Simulation summary

PET-OMAD-S+D3(BJ) (machine-learned potential) run on SrMgO2 (P4/mmm, #123) (remark: doubtful: the cell and its end members may not have kept one structure) finished: mixing energy relative to SrO and MgO in the Fm-3m structure = 352.3 meV atom⁻¹